[mTASK] LaNbS4 [C2/c] (remark: doubtful): hole mass (harmonic mean over directions) = 0.675 m_e
[r²SCAN+rVV10] InCu2LaO4 [P-3m1] (remark: doubtful): hole mass (harmonic mean over directions) = 3.621 m_e
[MS-B86bl] HgCd4Te5 [R3m]: hole mass (harmonic mean over directions) = 0.089 m_e
[DFT (PBEsol)] CaSrBa2S4 [P2/m]: hole mass (harmonic mean over directions) = 0.548 m_e, shear modulus (Hill average) = 30.05 GPa, Young's modulus (Hill average) = 75.32 GPa, Poisson's ratio (Hill average) = 0.253, longitudinal speed of sound in a polycrystal = 4.806 km/s
[r²SCAN+rVV10] CdCuAgGeS4 [I-4]: hole mass (harmonic mean over directions) = 0.364 m_e
[optB88-vdW] Mg2TaN3 [C2/c]: hole mass (harmonic mean over directions) = 0.651 m_e
[DFT (PBEsol)] Mg2AlGa3O8 [Cm] (remark: doubtful): hole mass (harmonic mean over directions) = 1.648 m_e
[HSE12] PbSn4SeTe4 [R3m] (remark: doubtful): hole mass (harmonic mean over directions) = 0.409 m_e